First-principles data

Task: estimate the r2SCAN+rVV10 result for the reaction MeSH → SMe* + H* (by S-H scission; MeSH = methanethiol) on bare Mo(110) slab (1.12 nm² cell) (remark: not checked against measurements).
Answer: reaction energy before product desorption, relative to the separated reactants -3.50 eV

Q: What does rev-vdW-DF2 give for N in place of one Ti atom 2.2 Å below the TiN(100) surface (N relaxes off the site) (remark: this method missed its lab check on pure metals; reference state: run without spin, though it may be magnetic)?
A: The solute segregation energy (zero at the corresponding site 4.2 Å deep, negative where this site is more stable) is -2.50 eV.

Task: estimate the LAK on r2SCAN geometries result for an O vacancy (charge +1; the missing O was bonded to 1 In, 1 Ga and 1 Zn; nearest metals Ga at 1.9 Å, Zn at 2.1 Å, Zn at 2.6 Å, In at 3.0 Å and Ga at 3.7 Å) in a-In–Ga–Zn–O with cation ratio In:Ga:Zn = 2:1:2 (remark: not checked against measurements; a learned potential made the glass; this form is never the stable one in HSE06).
Answer: standard deviation of the full EPR spectrum due to In, Ga and H hyperfine splittings 66.6 mT, root-mean-square width of the entire electron spin resonance spectrum arising from indium, gallium and hydrogen hyperfine interactions (neglecting the nucleus that broadens it most) 13.0 mT and PR_spin (fraction of cell, ≈160 atoms) 0.045

Task: estimate the HSE06 result for F at an interstitial site adjacent to a substitutional Ga dopant in silicon-I (in its lowest form at each charge).
Answer: minimum principal component of the elastic dipole tensor for q = 0 (positive = expansive) 6.6 eV, middle principal value of the elastic dipole tensor P$_{ij}$ at q = 0 (positive = expands the crystal) 6.8 eV and largest eigenvalue of the defect force-dipole tensor at charge 0 (positive when the defect expands the lattice) 17.8 eV

Q: What does PBE0-D3(BJ)//ωB97X-D3(BJ) give for the gas-phase ion-pair formation e⁻ + SnMeI → SnMe⁺ + I⁻ + e⁻ (remark: not checked against measurements)?
A: The thermodynamic energy threshold E$_{thr}$ at 0 K is 6.66 eV.

Task: estimate the scalar-relativistic r2SCAN result for an isolated system of one neutral hydrogen atom and one neutral tantalum atom (lowest electronic state found, relative to the separate atoms) (remark: not checked against measurements; lacks spin-orbit coupling, which matters here).
Answer: energy relative to the separated atoms at R = 1 Å 8.262 eV, energy relative to the separated atoms at R = 1.1 Å 4.063 eV, energy relative to the separated atoms at R = 1.2 Å 1.301 eV, energy relative to the separated atoms at R = 1.3 Å -0.504 eV and energy relative to the separated atoms at R = 1.4 Å -1.654 eV

Q: What does RPBE + defect scattering theory give for substitutional Si on the Mo site in Mo$_3$Al in Pm$\bar{3}$n, no. 223 (remark: not checked against measurements)?
A: The Δρ$_0$/c in the dilute limit is 30.1 μΩ cm per at.%.

Task: estimate the HISS result for N at an interstitial site in beta-gallium oxide (net spin 1 μB at charge +2 and 2 μB at charge +1, in a metastable form at charge +2) (remark: such values missed their lab check).
Answer: vertical optical emission energy, conduction band to defect, charge +2 before capture 1.60 eV

Q: What does optB88-vdW//r2SCAN+rVV10 give for the reaction O-H* + MoF6 → O-MoF5* + HF at a full inhibitor layer of trimethoxy(propyl)silane (bound by Si(nPr)(OMe)3 + H* → SiC5H13O2* + CH4O; 2.8 per nm²), less one molecule per cell, on amorphous SiO$_2$ surface with an OH density of 4.1 nm⁻² (1.45 nm² cell) (remark: not checked against measurements; one patch of a glass that a learned potential made; the slab has a lower form)?
A: The TS energy relative to separated reactants is 0.44 eV, the activation barrier relative to the adsorbed state is 1.13 eV, the reaction energy before product desorption, relative to the separated reactants is -0.21 eV and the reaction energy including product desorption, relative to the separated reactants is -0.28 eV.

Q: What does HSE06 on r2SCAN geometries give for a Zn atom (neighbours O at 2.00, 2.00, 2.02 and 2.06 Å; H at 1.84 Å; nearest metal Zn at 2.85 Å; 1.84 Å from the defect) at interstitial H (charge 0; as H on metal; nearest metals Zn at 1.7 Å, Zn at 1.8 Å, Zn at 2.8 Å, Zn at 2.9 Å and In at 2.9 Å) in amorphous In-Zn oxide (In:Zn = 1:3) (remark: a learned potential made the glass; the structure isn't a minimum in HSE06; this form is never the stable one in HSE06)?
A: The local s spin magnetization inside the PAW sphere is -0.005 electrons, the p-projected spin density integrated over the atomic PAW sphere is 0.003 electrons and the l = 2 spin population in the atom's PAW augmentation sphere is 0.038 electrons.

Task: estimate the r2SCAN+rVV10 result for the reaction MoOCl4 → MoOCl3* + Cl* (dissociative adsorption) on bare W(110) (1.13 nm² cell) (remark: this method missed its lab check on barriers; no saddle was found).
Answer: ΔE‡ (from the start of the path) 0.00 eV

Q: What does PBE0-D3(BJ) give for the gas-phase reaction SnEtCl3 → SnEtCl2 + Cl?
A: The bond dissociation enthalpy at 298 K is 360.0 kJ/mol and the entropy change of the reaction at 298 K and 1 bar is 136 J/(mol K).

Task: estimate the r2SCAN result for a Zn atom (bonded to 4 O; 3.47 Å from the defect) at an O vacancy holding one H (charge +1; as H on metal; the missing O was bonded to 2 In and 1 Zn; nearest metals Zn at 1.8 Å, In at 2.0 Å, In at 2.3 Å, In at 3.3 Å and Zn at 3.5 Å) in a-In–Ga–Zn–O with cation ratio In:Ga:Zn = 2:1:3 (remark: not checked against measurements; a learned potential made the glass; without the cell's charged background, about 0.2 eV higher per unit of positive charge; with the core hole its sign may differ).
Answer: initial-state Zn 1s core-level shift (CLS) from the mean Zn binding energy in the defect-free film 0.19 eV and initial-state contribution to the Zn 1s binding energy shift, referenced to the same atom with no defect present 0.07 eV

Task: estimate the RPBE on r2SCAN+rVV10 geometries result for a wurtzite Al$_{0.67}$Sc$_{0.33}$N(0001) thin-film capacitor with its top and bottom Mo(110) electrodes shorted together (8 cation planes thick, ordered alloy with zigzag chains of the rarer cation, bcc Mo strained to fit the film, abrupt single-domain model, with 1 N added for each outermost cation at its top interface, at the bottom electrode) (remark: the same calculation in r2SCAN+rVV10 missed its lab check; an electrode reconstructed; includes any change in the interface's bonding).
Answer: Δφ$_{Bn}$ on switching P from pointing toward the electrode to pointing away from it -0.17 eV

Q: What does PBEsol give for a single Ir adatom on Cu(100) under 1.5% of biaxial tension (remark: not checked against measurements)?
A: The lowest hopping diffusion barrier is 1.240 eV and the E$_a$ (exchange mechanism, adatom with surface atom) is 0.499 eV.

Task: estimate the PBE0-D3(BJ)//ωB97X-D3(BJ) result for the gas-phase dissociative ionization e⁻ + Rh(dmae)2 → Rh(dmae) + dmae⁺ (rearranged) + 2 e⁻ (dmae: 2-dimethylaminoethoxo) (remark: not checked against measurements; a ground state's spin is unsure).
Answer: thermodynamic energy threshold E$_{thr}$ at 0 K 9.72 eV

Q: What does r2SCAN give for an O atom (bonded to 2 In and 1 Ga; 3.94 Å from the defect) at an O vacancy (charge +2; the missing O was bonded to 2 In and 1 Ga; nearest metals Ga at 1.7 Å, In at 2.5 Å, In at 2.7 Å, Zn at 3.1 Å and In at 3.4 Å) in InGaZnO$_4$ (amorphous, low density, 4.75 g/cm³) (remark: not checked against measurements; a learned potential made the glass; without the cell's charged background, about 0.2 eV higher per unit of positive charge; with the core hole its sign may differ)?
A: The initial-state O 1s core-level shift (CLS) from the mean O binding energy in the defect-free film is 0.29 eV and the initial-state contribution to the O 1s binding energy shift, referenced to the same atom with no defect present is -0.14 eV.

Task: estimate the r2SCAN with a full core hole result for an O atom (neighbours Ga at 1.83 Å (which has 5 O), Zn at 1.94 Å (5 O), Zn at 2.10 Å (5 O), In at 2.17 Å (6 O)) in a-In–Ga–Zn–O with cation ratio In:Ga:Zn = 4:1:1 (defect-free, quenched sample 2, 1 eV broadening, energy scale calibrated to ZnO's measured peak) (remark: not checked against measurements; a learned potential made the glass).
Answer: O K-edge XANES peak height (absolute cross section, peak 1 of 3) 0.88 Mb, absolute height of the 2nd of 3 peaks in the oxygen K-edge absorption spectrum 0.80 Mb and O K-edge absorption cross section at the 3rd of 3 peaks 0.90 Mb

Q: What does detailed balance with unit sticking on r2SCAN+rVV10//rev-vdW-DF2 give for SiH3OC(CF3)(CHC(CF3)(O)) adsorbed on Ir(211) (remark: the same calculation in rev-vdW-DF2 missed its lab check on binding energies; some starts fell apart, so it may be short-lived)?
A: The log10 of the desorption rate constant in s⁻¹ at 200 °C is -15.1, the log10 of the desorption rate constant in s⁻¹ at 300 °C is -9.1 and the log10 of the desorption rate constant in s⁻¹ at 400 °C is -4.9.

Q: What does rev-vdW-DF2//r2SCAN+rVV10 give for an inhibitor layer of bis(dimethylamino)dimethylsilane (bound by SiMe2(NMe2)2 + H* → SiC4H12N* + C2H7N) on Cu2O(100) with 5.6 bridging OH per nm² (a model of copper's native oxide) (1.43 nm² cell) (remark: r2SCAN+rVV10 missed its lab check on layers' densities and losses)?
A: The differential reaction energy per molecule between coverages of 0 and 0.7 nm⁻² is -1.04 eV, the differential reaction energy per molecule between coverages of 0.7 and 1.4 nm⁻² is -1.17 eV and the differential reaction energy per molecule between coverages of 1.4 and 2.1 nm⁻² is -0.45 eV.

Q: What does HSE06 ΔSCF on r2SCAN+rVV10 geometries give for an F atom (bonded to N of the surface) of reacted F2 (split into F (on N) and F (on Si)) on β-Si3N4(0001) with 6.0 F and 6.0 NH per nm² (coverage 0.67 per nm²) (remark: its lab check passed, but had no case like this; other products may be lower; less sure, as electrons probably drifted into a level that the hole pulls down)?
A: The F 1s BE (vs. E$_{vac}$ of the adsorbate-free surface, one-point calibration to experiment) is 690.95 eV.

Q: What does r2SCAN+rVV10 give for Hf$_{0.5}$Zr$_{0.5}$O$_2$:(Al,F) in the polar Pca2₁ phase, 12.5% cation-site Al and 6.25% anion-site F (stress-free, one quasi-random Hf14Zr14Al4O60F4 cell, single domain, axis 1 the long one and 3 along the polarization as counted from fluorite) (remark: not checked against measurements; a more distorted form of the stress-free polar phase is lower)?
A: The stiffness coefficient C44 is 80 GPa, the stiffness coefficient C55 is 51 GPa and the stiffness coefficient C66 is 95 GPa.

Task: estimate the HSE06 result for the polar Pca2₁ phase of HfO$_2$ with 6.25 cat.% Sr and compensating vacancies on 3.12% of O sites, the Sr filling adjacent cation planes perpendicular to b in turn (stress-free, Hf30Sr2O62 cell) (remark: not checked against measurements).
Answer: mean electronic dielectric constant 4.31

Q: What does HISS give for an interstitial O2 molecule in amorphous In-Zn oxide (In:Zn = 1:5) (at a site beside a void where it rests at charge 0 as a triplet O2 molecule, with O bonded to no metal, and O bonded to Zn at 2.27 Å) (remark: a learned potential made the glass; not checked against measurements, and a related check on crystals missed; one site in one model)?
A: The correlation energy U is -0.03 eV.